DFT results

At the r²SCAN level, a germanium–silicon divacancy in zinc-blende Si0.5Ge0.5 (an ordered alloy) (remark: v_Ge–v_Si(0) can rearrange into a lower defect; v_Ge–v_Si can rearrange into a lower defect) shows a (+/0) charge transition level above the VBM of -0.02 eV and a (0/-) charge transition level above the VBM of 0.19 eV.
At the r²SCAN+rVV10 level, the (100) surface of C5H3ClCuNS (P21/c) (ending in Cl over H) shows an outward displacement of the outermost Cl atoms relative to the slab centre of 0.03 Å.
According to r²SCAN+rVV10, a random solid solution of (Ca0.25Sr0.75)2N (#166) has a mean atomic volume of 27.9 Å³ per atom.
At the r²SCAN level, a random alloy of Au0.476Pt0.524Al2 (Fm-3m) shows a ΔH_mix of -7.9 meV per atom, a solid-solution interaction parameter W of -0.095 eV per shared site, a ρ of 7.85 g/cc and an excess volume relative to Vegard's law of 0.2 %.
According to r²SCAN+U+rVV10, AgCrBr4 (#10) has an energy per unit area required to peel a layer from the bulk of 14.2 meV Å⁻², an exfoliation energy of 62 meV per atom, an exfoliation energy relative to a lower-energy bulk stacking of 14.7 meV Å⁻² and an ionisation energy I of the free-standing layer of 5.96 eV.
At the r²SCAN level, a (10-10) slab of BaAgZn (#187) (Zn-terminated, with Ag beneath) shows an electron work function of 3.56 eV.
At the r²SCAN level, a (310) slab of cubic perovskite lead(II) titanate (terminated by a half layer of O, with PbTiO beneath) shows a directionally averaged tensile surface stress of 0.9 N/m.
At the r²SCAN+rVV10 level, a (100) slab of Ba5Bi2P (#15) (Ba-terminated, with Ba and Bi beneath and, on the other side, Ba-terminated, with Bi beneath) shows an average surface energy of 0.54 J/m2 and a mean tensile surface stress averaged over in-plane directions of 0.6 N/m.
At the r²SCAN+rVV10 level, a (100) slab of AgTa2F12 (#2) (F-terminated, with 2 F beneath) shows an outward displacement of the outermost F atoms relative to the slab centre of 0.04 Å.
According to r²SCAN with HSE06 band edges, a F-for-O substitution in SrTiSiO5 (#15) (site 4e at 0 0.06 0.25) (remark: further charges may be stable; Its formation energy is below zero at every Fermi level, so either the crystal takes up this defect in bulk, or a competing phase that would limit it isn't listed) has an unpaired electron count at charge +1 of 0.00 and an unpaired electron count at charge 0 of 1.
According to r²SCAN with HSE06 band edges, C on N's site in GaAlN2 (Pmc21) (site 2a at 0 0.17 0.39) has an unpaired electron count at charge +1 of 2, an unpaired electron count at charge 0 of 1 and an unpaired electron count at charge -1 of 0.00.
At the r²SCAN level, a (010) slab of CsFSA (#14) (O-terminated, with O and SO2 beneath) shows a directionally averaged tensile surface stress of 0.1 N/m.
At the HSE06 level, interstitial H in MgZnTe2 (I-42d) shows a (+/-) charge transition level above the VBM of 1.25 eV and a (+/-) charge transition level below the CBM of 1.54 eV.
At the HSE06 level, a (010) slab of InP4N7 (#31) (terminated by In (out of InP2), with 2 N, 2 P (out of InP2) and 3 N beneath, from the bulk band edges) shows an ionization energy of 5.69 eV.
At the r²SCAN+rVV10 level, a (001) slab of strontium zirconium selenide (#62) (Se-terminated, with Sr beneath) shows a surface energy γ of 0.59 J/m2.
At the r²SCAN level, a neutral Al vacancy in Ni3Al4 (#230) (site 48f at 0.01 0 0.25, Al-rich) shows a ΔE_f of 2.62 eV.
According to r²SCAN+rVV10, Na2SnBr6 (#162) has a NN Sn–Br separation of 2.63 Å and a NN Na–Br separation of 2.92 Å.
At the r²SCAN with HSE06 band edges level, As on Ga's site in InGa7As8 (F-43m) (site 24g at 0.0 0.25 0.25) (remark: further charges may be stable) shows a 300 K emission peak width (FWHM) for capture of a VBM hole by the 0 charge state of 0.20 eV.
At the r²SCAN with HSE06 band edges level, a H interstitial defect in MgSiAsP (#9) shows a (+/-) charge transition level above the VBM of 1.26 eV and a (+/-) charge transition level below the CBM of 0.60 eV.
According to r²SCAN+rVV10, a random solid solution of Cu2GeTe0.733Se2.267 (#44) has a ΔH_mix of 10.7 meV per atom, a solid-solution interaction parameter W of 0.116 eV per shared site, a ρ of 5.82 g/cc and an excess volume relative to Vegard's law of 0.0 %.
According to HSE06, a (001) slab of Cs2Al2O(PO4)2 (#2) (O-terminated, with Cs beneath, from the bulk band edges) has a CBM depth below vacuum of 0.77 eV.
According to r²SCAN, a (100) slab of CaNiGa2 (#63) (CaNiGa2-terminated, with CaNiGa2 beneath) has an outward displacement of the outermost Ca atoms relative to the slab centre of -0.02 Å, an outward displacement of the outermost Ni atoms relative to the slab centre of -0.14 Å and an outward displacement of the outermost Ga atoms relative to the slab centre of 0.04 Å.
According to r²SCAN with HSE06 band edges, the O self-interstitial in dirubidium tungstate (#12) has a (+/0) charge transition level above the VBM of 0.66 eV, a (+/0) charge transition level below the CBM of 5.51 eV, a (0/-) charge transition level above the VBM of 3.32 eV, a (0/-) charge transition level below the CBM of 2.86 eV, a (-/2-) charge transition level above the VBM of 4.89 eV and a (-/2-) charge transition level below the CBM of 1.28 eV.
At the r²SCAN with HSE06 band edges level, a Si-for-B substitution in magnesium tetraboride (#62) (site 4c at 0.05 0.25 0.65, in the growth that favours it most) (remark: further charges may be stable) shows a ΔE_f(q = +1) with the Fermi energy at the VBM of 1.92 eV.